When the ordered Si0.5Ge0.25Sn0.25(11-20) surface (R3m) (H-terminated 6.2 Å slab) is calculated with DFT (PBE), the excess energy per unit surface area vs. the bulk and free H2 molecules is 0.145 J/m^2. When the zinc blende Sn0.5Ge0.5(110) surface (H-terminated 4.3 Å slab) is calculated with DFT-LDA, the excess energy per unit surface area vs. the bulk and free H2 molecules is 0.242 J/m^2. We ran DFT (PBEsol) on the wurtzite silicon carbide(11-20) surface (H-terminated 7.7 Å slab) and found that its excess energy per unit surface area vs. the bulk and free H2 molecules is 0.001 J/m^2. We ran DFT (PBEsol) on the R8 germanium(11-20) surface (R-3) (H-terminated 17.5 Å slab) (remark: doubtful: it includes the strain energy of another functional's geometry) and found that its excess energy per unit surface area vs. the bulk and free H2 molecules is 0.471 J/m^2. When the ordered Sn0.25Ge0.75(10-10) surface (P-3m1) (H-terminated 10.8 Å slab) is calculated with r2SCAN+D3(BJ)-ATM (remark: doubtful: it includes the strain energy of another functional's geometry), the excess energy per unit surface area vs. the bulk and free H2 molecules is 0.360 J/m^2. When a (110) slab of cubic diamond (carbon) (H-terminated 8.8 Å slab) is calculated with DFT (PBE), the excess energy per unit surface area vs. the bulk and free H2 molecules is -0.806 J/m^2. When the GeSi5(010) surface (Imm2) (H-terminated 11.6 Å slab) is calculated with DFT (PBE), the excess energy per unit surface area vs. the bulk and free H2 molecules is 0.094 J/m^2. When the SnGe5(010) surface (Imm2) (H-terminated 12.4 Å slab) is calculated with PET-OMAD-S (machine-learned potential), the excess energy per unit surface area vs. the bulk and free H2 molecules is 0.327 J/m^2. We ran PET-OMat-S (machine-learned potential) on the ordered Si0.5Sn0.5(010) surface (Imm2) (H-terminated 3.7 Å slab) and found that its excess energy per unit surface area vs. the bulk and free H2 molecules is 0.144 J/m^2. We ran r2SCAN meta-GGA on the ordered Si0.25Ge0.75(11-20) surface (P3m1) (H-terminated 8.0 Å slab) (remark: doubtful: it includes the strain energy of another functional's geometry) and found that its excess energy per unit surface area vs. the bulk and free H2 molecules is 0.297 J/m^2. We ran PET-OMat-S (machine-learned potential) on the SnSi2(100) surface (I-4m2) (H-terminated 8.3 Å slab) and found that its excess energy per unit surface area vs. the bulk and free H2 molecules is 0.132 J/m^2. When the silicon(001) surface (H-terminated 4.1 Å slab) is calculated with DFT (PBE) (remark: doubtful: it includes the strain energy of another functional's geometry), the excess energy per unit surface area vs. the bulk and free H2 molecules is 0.493 J/m^2.